Formula  Functional  Remark  Total (electronic + ionic) dielectric constant of the film's bulk phase along the interface normal  Electronic contribution to the film material's bulk dielectric constant along the normal
HfO<sub>2</sub>(210) [Pca2<sub>1</sub>] deposited on Ti(0001) [P6<sub>3</sub>/mmc]  r²SCAN+rVV10  this method missed its lab check  19.4  4.71
BN(0001) [P6<sub>3</sub>/mmc] deposited on TiN(100) [Fm-3m]  r²SCAN+rVV10  this method missed its lab check  3.34  2.77
Si<sub>2</sub>N<sub>2</sub>O(010) [Cmc2<sub>1</sub>] deposited on Nb(100) [Im-3m]  r²SCAN+rVV10  this method missed its lab check  6.12  3.27
BaF<sub>2</sub>(111) [Fm-3m] deposited on monolayer GaSe  r²SCAN+rVV10  this method missed its lab check  7.33  2.30
Pca21 HfO2(100) on Fm-3m ZrN(100)  r²SCAN+rVV10  this method missed its lab check  18.5  4.67
SiO<sub>2</sub>(10-10) [P3<sub>2</sub>21] deposited on W(110) [Im-3m]  r²SCAN+rVV10  this method missed its lab check  4.51  2.43
SiO<sub>2</sub>(101) [P4<sub>1</sub>2<sub>1</sub>2] (distorted by relaxation) deposited on Ti(0001) [P6<sub>3</sub>/mmc]  r²SCAN+rVV10  this method missed its lab check  4.01  2.25
AlN(10-10) [P6<sub>3</sub>mc] deposited on HfN(100) [Fm-3m]  r²SCAN+rVV10  this method missed its lab check  7.74  4.19
P4/nmm LaOCl(001) on P-6m2 WC(10-10)  r²SCAN+rVV10  this method missed its lab check  10.5  3.95
MgAl<sub>2</sub>O<sub>4</sub>(100) [Fd-3m] deposited on VN(100) [Fm-3m]  r²SCAN+rVV10  this method missed its lab check  7.88  2.94
HfO<sub>2</sub>(100) [P4<sub>2</sub>/nmc] (distorted by relaxation) deposited on Ag(110) [Fm-3m]  r²SCAN+rVV10  this method missed its lab check  89.9  4.92
BaZrO<sub>3</sub>(100) [Pm-3m] deposited on Au(100) [Fm-3m]  r²SCAN+rVV10  this method missed its lab check  50.1  4.51
Pnma YScO3(100) on Fm-3m Rh(110)  r²SCAN+rVV10  this method missed its lab check  20.6  4.44
Fm-3m SrF2(111) on Im-3m W(110)  r²SCAN+rVV10  this method missed its lab check  6.49  2.18
BaZrO<sub>3</sub>(100) [Pm-3m] deposited on NbN(100) [Fm-3m]  r²SCAN+rVV10  this method missed its lab check  50.1  4.51
MgAl<sub>2</sub>O<sub>4</sub>(100) [Fd-3m] deposited on RuAl(100) [Pm-3m]  r²SCAN+rVV10  this method missed its lab check  7.88  2.94
BaF<sub>2</sub>(111) [Fm-3m] deposited on Mo(111) [Im-3m]  r²SCAN+rVV10  this method missed its lab check  7.33  2.30
ZrSiO<sub>4</sub>(110) [I4<sub>1</sub>/amd] deposited on Fe(110) [Im-3m]  r²SCAN+rVV10  this method missed its lab check  12.5  3.83
Fm-3m MgO(100) on graphene  r²SCAN+rVV10  this method missed its lab check  9.38  3.01
P-3m1 Ca(OH)2(0001) on monolayer WS2  r²SCAN+rVV10  this method missed its lab check  4.34  2.49
HfSiO<sub>4</sub>(101) [I4<sub>1</sub>/amd] deposited on Mo(110) [Im-3m]  r²SCAN+rVV10  this method missed its lab check  11.4  3.77
I-42m Zr3GeO8(103) on P63/mmc Co(10-11)  r²SCAN+rVV10  this method missed its lab check  19.2  4.68
Fm-3m SrF2(110) on Fm-3m Pd(110)  r²SCAN+rVV10  this method missed its lab check  6.49  2.18
La<sub>2</sub>O<sub>3</sub>(0001) [P-3m1] deposited on Au(100) [Fm-3m]  r²SCAN+rVV10  this method missed its lab check  24.9  4.42